Calculated properties

formula; theory; remark; result; observed
andalusite-structured Al2SiO5 (101)–Au (001) interface; r2SCAN+rVV10 with HSE06 band edges; -; Schottky barrier height for electrons 3.53 eV; -
Au on Ga2AsSb(110); r2SCAN with HSE06 band edges; "this method failed a lab check: a barrier's change between two contacts on one III–V crystal; this method failed a lab check: a barrier's change between two nitrides or other such compounds on Si or Ge"; "Schottky barrier height for electrons 0.262 eV; Schottky barrier height for holes 0.149 eV"; -
monolayer SnSe2 on Au(111); r2SCAN+rVV10 with HSE06 band edges; this method failed a lab check: a barrier's change between two contacts, against spectra; "Schottky barrier height for electrons 0.0361 eV; Schottky barrier height for holes 1.40 eV"; -
monolayer WSi2N4 on MoSi2(110); r2SCAN+rVV10 with HSE06 band edges; this method failed a lab check: a barrier's change between two contacts, against spectra; "Schottky barrier height for electrons 0.813 eV; Schottky barrier height for holes 1.88 eV"; -
Au(001) on ZrO2(101) (tetragonal zirconia structure); r2SCAN+rVV10 with HSE06 band edges; -; Schottky barrier height for electrons 1.98 eV; Au on ZrO2: Schottky barrier for electrons 3.5 eV (ALD film on (100) Si, internal photoemission)
TiN on AlAs(110); r2SCAN with HSE06 band edges; "this method failed a lab check: a barrier's change between two contacts on one III–V crystal; this method failed a lab check: a barrier's change between two nitrides or other such compounds on Si or Ge"; "Schottky barrier height for electrons 0.677 eV; Schottky barrier height for holes 1.32 eV"; -
amorphous Ca0.6Ta0.4O1.6 on GaN; r2SCAN with hybrid band edges; "a learned potential made the glass; this method failed a lab check: barrier for electrons"; conduction band offset (CBO, barrier for electrons) 1.79 eV; -
monolayer ZrS3 contacted by Zr (10-10); r2SCAN+rVV10 with HSE06 band edges; "the sheet didn't stay whole; this method failed a lab check: a barrier's change between two contacts, against spectra"; "Schottky barrier height for electrons -0.208 eV; Schottky barrier height for holes 2.23 eV"; -
bcc V (100)/brownmillerite Ba2In2O5 (100); r2SCAN+rVV10 with HSE06 band edges; this method failed a lab check: a barrier's change between two metals on one substrate; "Schottky barrier height for electrons 1.42 eV; Schottky barrier height for holes 0.757 eV"; -
P4/mmm MnIr(112) on Pnma Sb2S3(101), fit 2; r2SCAN+rVV10 with HSE06 band edges; this method failed a lab check: a barrier's change between two metals on one substrate; "Schottky barrier height for electrons 1.30 eV; Schottky barrier height for holes 0.481 eV"; -
I4/mmm TiAl3(112) on P3121 GaPO4(10-10); r2SCAN+rVV10 with HSE06 band edges; this method failed a lab check: a barrier's change between two metals on one substrate; "Schottky barrier height for electrons 0.587 eV; Schottky barrier height for holes 6.13 eV"; -
tetragonal HfH2 (101)/tetragonal AlGaAs2 (100) [zincblende (110)], fit 3; r2SCAN+rVV10 with HSE06 band edges; this method failed a lab check: a barrier's change between two metals on one substrate; "Schottky barrier height for electrons 0.771 eV; Schottky barrier height for holes 0.979 eV"; -